Computed values

DFT (PBEsol) gives Zr4C2SbS [No. 187] a formation enthalpy of -1.2 eV atom⁻¹. DFT (PBEsol) gives Sc2Rh4Cu2B (scandium rhodium copper boride) [No. 139] a volume per atom of 13 Å³/atom. r2SCAN meta-GGA gives Cu3PSe4 [P-43m] (+1% biaxial strain in the (001) plane, other dimensions held) (remark: without LO-TO splitting) a highest optical phonon frequency at Γ of 310 cm^-1. PET-OMat-S (machine-learned potential) gives IrNi2InB [P4/mmm] (remark: without LO-TO splitting) a highest optical phonon frequency at Γ of 693 cm^-1.